Calculated properties

r2SCAN+rVV10 predicts that SnMoS4 (P2/m, monoclinic) has a mass density of 4.545 g/cm^3, an average distance from each atom to its closest neighbor of 2.443 angstrom, a cell parameter a of 5.622 angstrom, a b of 3.457 angstrom, a c of 6.448 angstrom and a lattice parameter β (conventional cell) of 91.74 deg.
GGA-PBEsol gives VWCN (Pmm2, orthorhombic) a mass density of 11.49 g/cm^3, an average distance from each atom to its closest neighbor of 2.112 angstrom, a cell parameter a of 2.743 angstrom, a b of 2.826 angstrom, a c of 4.864 angstrom and an average distance from the V site to its 6 nearest neighbors of 2.107 angstrom.
r2SCAN meta-GGA predicts that Cd3ZnSe4 (Pc) has a mass density of 5.474 g/cm^3, an average distance from each atom to its closest neighbor of 2.555 angstrom, a cell parameter a of 6.963 angstrom, a b of 8.524 angstrom, a c of 7.345 angstrom and a lattice parameter β (conventional cell) of 90.02 deg.
r2SCAN meta-GGA gives SnC3O8 (C2, monoclinic) a mass density of 4.167 g/cm^3, an average distance from each atom to its closest neighbor of 1.424 angstrom, a cell parameter a of 5.857 angstrom, a b of 5.913 angstrom, a c of 6.508 angstrom and a lattice parameter β (conventional cell) of 90.03 deg.
GGA-PBE gives CaCdZnS3 (P3m1, trigonal) a mass density of 3.387 g/cm^3, an average distance from each atom to its closest neighbor of 2.487 angstrom, a cell parameter a of 4.144 angstrom, a c of 10.35 angstrom and an average distance from the Ca site to its 4 nearest neighbors of 2.670 angstrom.
GGA-PBEsol gives HfV3O8 (Cm, monoclinic) a mass density of 5.337 g/cm^3, an average distance from each atom to its closest neighbor of 1.839 angstrom, a cell parameter a of 12.21 angstrom, a b of 3.776 angstrom, a c of 6.466 angstrom and a lattice parameter β (conventional cell) of 106.5 deg.
GGA-PBEsol gives YIn2 (P4/nmm, tetragonal) a mass density of 6.955 g/cm^3, an average distance from each atom to its closest neighbor of 3.060 angstrom, a cell parameter a of 4.415 angstrom, a c of 7.804 angstrom and a mean distance between the In site and its first-shell neighbors of 3.223 angstrom.
GGA-PBE predicts that HfWS4 (Pc, monoclinic) has a mass density of 7.069 g/cm^3, an average distance from each atom to its closest neighbor of 2.445 angstrom, a cell parameter a of 6.083 angstrom, a b of 6.049 angstrom, a c of 6.382 angstrom and a lattice parameter β (conventional cell) of 101.1 deg.
r2SCAN+D3(BJ) predicts that Sn2Se3Te (P-3m1, trigonal) has a mass density of 6.000 g/cm^3, an average distance from each atom to its closest neighbor of 2.774 angstrom, a cell parameter a of 3.890 angstrom, a c of 25.43 angstrom and an average distance from the Sn site to its 6 nearest neighbors of 2.775 angstrom.
GGA-PBE gives MgCd5O6 (P3m1) a mass density of 5.849 g/cm^3, an average distance from each atom to its closest neighbor of 2.160 angstrom, a cell parameter a of 3.590 angstrom, a c of 17.36 angstrom and an average distance from the Cd site to its 4 nearest neighbors of 2.211 angstrom.
GGA-PBEsol gives Sc3GaAs4 (P3m1, trigonal) a mass density of 4.304 g/cm^3, an average distance from each atom to its closest neighbor of 2.599 angstrom, a cell parameter a of 4.511 angstrom, a c of 11.04 angstrom and an average distance from the Sc site to its 4 nearest neighbors of 2.625 angstrom.
GGA-PBEsol predicts that ScInN2 (P-3m1, trigonal) has a mass density of 6.584 g/cm^3, an average distance from each atom to its closest neighbor of 2.270 angstrom, a cell parameter a of 3.229 angstrom and a c of 15.73 angstrom.
GGA-PBEsol predicts that InAlSb2 (P3m1, trigonal) has a mass density of 5.034 g/cm^3, an average distance from each atom to its closest neighbor of 2.714 angstrom, a cell parameter a of 4.466 angstrom, a c of 22.07 angstrom and an average distance from the Sb site to its 4 nearest neighbors of 2.744 angstrom.
GGA-PBEsol predicts that Co3Ag (P-6m2) has a mass density of 9.809 g/cm^3, an average distance from each atom to its closest neighbor of 2.445 angstrom, a cell parameter a of 2.581 angstrom, a c of 8.351 angstrom and an average distance from the Ag site to its 12 nearest neighbors of 2.659 angstrom.
GGA-PBE gives ZnAl2O4 spinel (Fd-3m) (-2.4% uniaxial strain along [001]) a mass density of 4.487 g/cm^3, an average distance from each atom to its closest neighbor of 1.919 angstrom, a shortest Zn nearest-neighbour distance of 1.970 angstrom, a first-shell Zn bond distance (max.) of 1.970 angstrom and a mean strain normal to the load axis of 0.859 %. When unstrained ZnAl2O4 (spinel, Fd-3m) is measured, the density is 4.58 g/cm³.
GGA-PBE predicts that YGaAl2O6 (R32) (R3 order with 25% unlike pairs) has a mass density of 4.825 g/cm^3, an average distance from each atom to its closest neighbor of 1.957 angstrom, a cell parameter a of 5.167 angstrom and a c of 27.56 angstrom.
DFT-LDA predicts that Ga5Sb4As (R3m) has a mass density of 5.667 g/cm^3, an average distance from each atom to its closest neighbor of 2.563 angstrom, a cell parameter a of 4.228 angstrom, a c of 51.70 angstrom and an average distance from the Sb site to its 4 nearest neighbors of 2.608 angstrom.
GGA-PBE predicts that rocksalt ErS (-1.2% axial strain in the [001] direction) (remark: not the ground state) has a mass density of 7.744 g/cm^3, an average distance from each atom to its closest neighbor of 2.752 angstrom, a shortest S nearest-neighbour distance of 2.752 angstrom, a first-shell S bond distance (max.) of 2.787 angstrom and a mean strain normal to the load axis of 0.067 %. In the lab, unstrained ErS (Fm-3m) shows a density of 8.38 g/cm³.
rev-vdW-DF2 predicts that NiTe (R-3m, rhombohedral) has a mass density of 7.795 g/cm^3, an average distance from each atom to its closest neighbor of 2.478 angstrom, a cell parameter a of 3.816 angstrom, a c of 18.89 angstrom and an average distance from the Ni site to its 6 nearest neighbors of 2.478 angstrom. Experiment gives NiTe (NiAs type, P63/mmc) a density of 8.5 g/cm³ (X-ray density, X-ray powder diffraction).
r2SCAN meta-GGA predicts that In4P2BiSb (Cm, monoclinic) has a mass density of 5.701 g/cm^3, an average distance from each atom to its closest neighbor of 2.644 angstrom, a cell parameter a of 14.82 angstrom, a b of 4.428 angstrom, a c of 7.680 angstrom and a lattice parameter β (conventional cell) of 99.91 deg.
GGA-PBEsol predicts that ScNiZn2 (Fm-3m, cubic) has a mass density of 6.874 g/cm^3, an average distance from each atom to its closest neighbor of 2.639 angstrom, a cell parameter a of 6.096 angstrom and an average distance from the Sc site to its 8 nearest neighbors of 2.639 angstrom.
GGA-PBEsol predicts that BaFeSn2O6 (P4/mmm, tetragonal) has a mass density of 6.579 g/cm^3, an average distance from each atom to its closest neighbor of 2.172 angstrom, a cell parameter a of 4.061 angstrom, a c of 8.060 angstrom and an average distance from the Fe site to its 12 nearest neighbors of 2.809 angstrom.
GGA-PBE predicts that Cd2STe (P-4m2) has a mass density of 5.154 g/cm^3, an average distance from each atom to its closest neighbor of 2.672 angstrom, a cell parameter a of 4.447 angstrom, a c of 6.263 angstrom and a mean distance between the Cd site and its first-shell neighbors of 2.619 angstrom.
GGA-PBEsol predicts that α-Al2O3 (R-3c, rhombohedral) has a mass density of 3.954 g/cm^3, an average distance from each atom to its closest neighbor of 1.862 angstrom, a cell parameter a of 4.775 angstrom, a c of 13.01 angstrom and an average distance from the Al site to its 6 nearest neighbors of 1.918 angstrom. Measurements on it find a density of 3.96 g/cm³ (α (corundum), ceramic, 99.9% pure) and a = 4.759 Å (α (corundum)).